At the r2SCAN+rVV10//rev-vdW-DF2 level, the reaction Zn(C2H5)(acac)* → Zn(acac)* + C2H5* on Cu(111) (acac: acetylacetonate) (remark: this method puts whole depositions too far uphill) shows a reaction energy (each species adsorbed separately) of 0.03 eV.
According to rev-vdW-DF2//r2SCAN+rVV10, the reaction O-H* + O-AlMe(OiPr)* → (O)2Al(OiPr)* + CH4 (later ligand exchange; following O-H* + AlMe2(OiPr) → O-AlMe(OiPr)* + CH4; the grafted Al is bonded to two O of the surface) on amorphous InGaZnO$_{4}$ with an areal OH density of 6.9 groups/nm² (1.16 nm² cell) (remark: not checked against measurements; one patch of a glass that a learned potential made) has a reaction energy (to the separated products) of 0.76 eV, a reaction energy (to the separated products, at the best site found) of 0.49 eV, a reaction energy (to the adsorbed products, before desorption) of 0.59 eV and a desorption energy of the gaseous product of 0.17 eV.
At the RPBE//rev-vdW-DF2 level, the C$_{6}$H$_{6}$* → c-[CCHCHCHCHCH]* + H* step on the W(110) slab (remark: not checked against measurements) shows a reaction energy (each species adsorbed separately) of -0.03 eV.
According to RPBE//rev-vdW-DF2, *HCO → *CO + *H on the Co/Si-terminated CoSi$_{2}$(110) facet (remark: not checked against measurements) has a reaction energy (each species adsorbed separately) of -0.67 eV.